We ran PBEsol+SOC on ZrRuCoAl [F4̄3m] (on the lattice of ZrRuCoGa) and found that its average DOS within approximately ±0.2 eV of the Fermi level is 0.164 states/eV per atom and its maximum atom-resolved spin moment is 0.000 μ_B.

We ran PBEsol on Ca₂LaPt₂PdGa₃ [Amm2] (at 9 GPa) and found that its average DOS within approximately ±0.2 eV of the Fermi level is 0.531 states/eV per atom.

We ran LAK on trigonal BaSi₂ [P3̄m1] (-2% uniaxial strain along [1-100]) and found that its average DOS within approximately ±0.2 eV of the Fermi level is 0.245 states/eV per atom and its ⟨vF⟩ is 5.746 10⁵ m/s.

We ran r2SCAN on BaAgZn₆ [P4/mmm] and found that its average DOS within approximately ±0.2 eV of the Fermi level is 0.453 states/eV per atom.

When YGa₄ [P2₁/m] is calculated with r2SCAN, the average DOS within approximately ±0.2 eV of the Fermi level is 0.246 states/eV per atom.

We ran r²SCAN+D3(BJ)-ATM on YGe₃ [Cmcm] (at 2 GPa) and found that its average DOS within approximately ±0.2 eV of the Fermi level is 0.279 states/eV per atom.

We ran r²SCAN+rVV10 on Ni4BSi [P4/mmm] and found that its average DOS within approximately ±0.2 eV of the Fermi level is 0.288 states/eV per atom.

We ran SOGGA11 on VSb₂S₆ [R3] and found that its average DOS within approximately ±0.2 eV of the Fermi level is 0.396 states/eV per atom.

When SrFeSn₃ [I4mm] is calculated with PBEsol+SOC, the average DOS within approximately ±0.2 eV of the Fermi level is 0.713 states/eV per atom, the maximum atom-resolved spin moment is 1.677 μ_B and the largest orbital moment magnitude on any atom is 0.064 μ_B.

When VCu₃ [Pmmn] is calculated with PBEsol, the average DOS within approximately ±0.2 eV of the Fermi level is 0.544 states/eV per atom, the isotropic shear modulus μ (Hill approximation) is 74.00 GPa, the polycrystalline Young's modulus (Hill) is 195.6 GPa, the energy difference ΔE with respect to the Fm3̄m phase is -10.69 meV per atom, the Poisson's ratio from the Hill-averaged bulk and shear moduli is 0.322 and the longitudinal sound velocity vl (polycrystalline) is 5.746 km/s.

When Re2IrNi3Ga2 [P-4m2] is calculated with HSE06, the average DOS within approximately ±0.2 eV of the Fermi level is 0.562 states/eV per atom.

We ran HSE06 on Cu₇Cd [Fm3̄m] and found that its average DOS within approximately ±0.2 eV of the Fermi level is 0.247 states/eV per atom.

When CsGeO [I4/mmm] is calculated with PBEsol, the average DOS within approximately ±0.2 eV of the Fermi level is 0.226 states/eV per atom.

We ran HSEsol on Co₄Al₃Ge [P4/mmm] (at 10 GPa) and found that its average DOS within approximately ±0.2 eV of the Fermi level is 0.121 states/eV per atom, its spin polarization near the Fermi level is 15.50 % and its maximum atom-resolved spin moment is 0.973 μ_B.

We ran PBEsol on Au₂MnSiS₃Te [Cm] and found that its average DOS within approximately ±0.2 eV of the Fermi level is 0.059 states/eV per atom, its spin polarization near the Fermi level is 3.16 % and its maximum atom-resolved spin moment is 3.997 μ_B.

We ran r2SCAN on YPd₂Zn [P6₃/mmc] and found that its average DOS within approximately ±0.2 eV of the Fermi level is 0.436 states/eV per atom and its energy difference ΔE with respect to the Pmma phase is -127.2 meV per atom.

We ran r²SCAN+SOC on CsInCuSe₂ [Cmme] and found that its average DOS within approximately ±0.2 eV of the Fermi level is 0.592 states/eV per atom.

When Ta₄Mo₂C₃ [P3m1] is calculated with HISS+SOC, the average DOS within approximately ±0.2 eV of the Fermi level is 0.221 states/eV per atom.

When LaNiO₂ [P4/mmm] (at 5 GPa) is calculated with PBEsol+U, the average DOS within approximately ±0.2 eV of the Fermi level is 0.110 states/eV per atom, the spin polarization near the Fermi level is 49.53 % and the maximum atom-resolved spin moment is 0.947 μ_B.

When La₃HfN₂ [I4/mmm] is calculated with mBEEF, the average DOS within approximately ±0.2 eV of the Fermi level is 0.875 states/eV per atom.

We ran optB88-vdW on InBi₂ [P6/mmm] (+0.8% uniaxial strain along [1-100]) and found that its average DOS within approximately ±0.2 eV of the Fermi level is 0.526 states/eV per atom.

We ran HSE06+D3(BJ) on ordered GaPSe₁.₅Te₁.₅ [P2/m] and found that its average DOS within approximately ±0.2 eV of the Fermi level is 0.198 states/eV per atom.

We ran HSE06 on HfFeAs [P6̄2m] (on the lattice of NbFeAs) (remark: doubtful: it relaxed to a cell whose proportions differ from the given one's by over 8%) and found that its average DOS within approximately ±0.2 eV of the Fermi level is 0.472 states/eV per atom.

When ZnAuSb [P63mc] (-3% biaxial strain in the (0001) plane) is calculated with rMS-RPBEl, the average DOS within approximately ±0.2 eV of the Fermi level is 0.424 states/eV per atom.